First-principles data

1. methylated amorphous SiO2 as a model for SiOCH, with 2.8 Si–CH3 nm⁻² and 1.4 OH nm⁻², reaction Ru(tmm)(CO)3 → Ru(tmm)(CO)2* + CO (Ru(tmm)(CO)3 = tricarbonyl(trimethylenemethane)ruthenium) at a full inhibitor layer of (dimethylamino)dimethyl(octyl)silane (bound by SiMe2(nOct)(NMe2) + H* → SiC10H23* + C2H7N; 0.7 per nm²), 1.45 nm² surface unit cell, gas-phase pressure of 10 Pa: transition-state theory on r2SCAN+rVV10 (remark: not checked against measurements; one patch of a glass that a learned potential made; the slab may have a lower form; with estimated vibrations) log10 of the net turnover frequency in s⁻¹ at 150 °C, neglecting competing reactions -18.4, log10 of the net turnover frequency in s⁻¹ at 250 °C, neglecting competing reactions -15.0, log10 of the net turnover frequency in s⁻¹ at 350 °C, neglecting competing reactions -12.7
2. bare Ru(0001), reaction HfCp(NMe2)3 → Hf(C5H5)(NMe2)2* + NMe2* (HfCp(NMe2)3 = (cyclopentadienyl)tris(dimethylamido)hafnium) at a full inhibitor layer of iodoethane (bound by EtI → C2H4* + I* + ½ H2; 2.5 per nm²), 1.57 nm² cell, gas at 10 Pa: transition-state theory on optB88-vdW//r2SCAN+rVV10 (remark: not checked against measurements; from a constrained structure, not a true saddle; the final products' energy is unknown; the inhibitors move aside, over an unknown barrier; with estimated vibrations) log10 of the net turnover frequency in s⁻¹ at 150 °C, neglecting competing reactions -25.1, log10 of the net turnover frequency in s⁻¹ at 250 °C, neglecting competing reactions -21.6, log10 of the net turnover frequency in s⁻¹ at 350 °C, neglecting competing reactions -19.3
3. amorphous Si3N4 surface with 4.3 NH2 nm⁻² and 4.3 NH nm⁻², reaction N-H* + HfCl4 → N-HfCl3* + HCl at a full inhibitor layer of 2,2,6,6-tetramethyl-3,5-heptanedione (enol) (bound by Hthd + NH2* → C11H19O2* + NH3; 1.7 per nm²), 1.16 nm² surface unit cell, gas-phase pressure of 10 Pa: transition-state theory on r2SCAN+rVV10 (remark: not checked against measurements; a higher saddle may lie on the way; its edge-sharing tetrahedra may be unusually reactive; one patch of a glass that a learned potential made; the slab has a lower form; with estimated vibrations) log10 of the net turnover frequency in s⁻¹ at 150 °C, neglecting competing reactions -28.2, log10 of the net turnover frequency in s⁻¹ at 250 °C, neglecting competing reactions -23.2, log10 of the net turnover frequency in s⁻¹ at 350 °C, neglecting competing reactions -19.7
4. W (110), bare, reaction HfCp(NMe2)3 → C11H22HfN3* + H* (by C-H scission; HfCp(NMe2)3 = (cyclopentadienyl)tris(dimethylamido)hafnium) at a full inhibitor layer of octylphosphonic acid (bound by OctPO3H2 → PC8H18O3* + ½ H2; 5.4 per nm²), 1.48 nm² surface unit cell, gas-phase pressure of 10 Pa: transition-state theory on r2SCAN+rVV10 (remark: not checked against measurements; a surface atom is drawn up, over an unknown barrier; from a constrained structure, not a true saddle; the final products' energy is unknown; with estimated vibrations) log10 of the net turnover frequency in s⁻¹ at 150 °C, neglecting competing reactions -137.3, log10 of the net turnover frequency in s⁻¹ at 250 °C, neglecting competing reactions -112.4, log10 of the net turnover frequency in s⁻¹ at 350 °C, neglecting competing reactions -95.5
5. O-terminated TiN(111) with 1 ML O on the sites of the next N layer and H on 1/3 of the O atoms, reaction O-H* + MoCp2H2 → O-MoH(C5H5)2* + H2 (MoCp2H2 = bis(cyclopentadienyl)dihydridomolybdenum), 0.93 nm² surface unit cell, gas-phase pressure of 10 Pa: transition-state theory on r2SCAN+rVV10 (remark: this method missed its lab check on sticking probabilities; from a constrained structure, not a true saddle; with estimated vibrations) log10 of the net turnover frequency in s⁻¹ at 150 °C, neglecting competing reactions -5.1, log10 of the net turnover frequency in s⁻¹ at 250 °C, neglecting competing reactions -4.2, log10 of the net turnover frequency in s⁻¹ at 350 °C, neglecting competing reactions -3.6, log10 of the net turnover frequency in s⁻¹ at 450 °C, neglecting competing reactions -3.1
6. amorphous Al2O3 surface bearing 7.2 OH groups per nm², reaction [C6H5O]* + MoCl5 → Cl* + [C6H5O]MoCl4 at a full inhibitor layer of phenol (bound by phenol + OH* → C6H5O* + H2O; 3.6 per nm²), 1.11 nm² surface unit cell, gas-phase pressure of 10 Pa: transition-state theory on optB88-vdW//r2SCAN+rVV10 (remark: not checked against measurements; from a constrained structure, not a true saddle; one patch of a glass that a learned potential made; the constraint may raise the top; the products lie above the transition state; the slab has a lower form; with estimated vibrations) log10 of the net turnover frequency in s⁻¹ at 250 °C, neglecting competing reactions -3.8, log10 of the net turnover frequency in s⁻¹ at 400 °C, neglecting competing reactions -3.5, log10 of the net turnover frequency in s⁻¹ at 550 °C, neglecting competing reactions -3.3
7. amorphous HfO2 surface bearing 6.7 OH groups per nm², reaction C3H9OSi* + H2 → C3H10OSi + H* at a full inhibitor layer of (dimethylamino)trimethylsilane (bound by SiMe3(NMe2) + H* → SiC3H9* + C2H7N; 2.5 per nm²), 1.19 nm² surface unit cell, gas-phase pressure of 10 Pa: transition-state theory on ωB97M-V//r2SCAN+rVV10 (remark: r2SCAN+rVV10 missed its lab check on layers' densities and losses; one patch of a glass that a learned potential made) log10 of the net turnover frequency in s⁻¹ at 150 °C, neglecting competing reactions -17.9, log10 of the net turnover frequency in s⁻¹ at 250 °C, neglecting competing reactions -14.1, log10 of the net turnover frequency in s⁻¹ at 350 °C, neglecting competing reactions -11.6, log10 of the net turnover frequency in s⁻¹ at 450 °C, neglecting competing reactions -9.7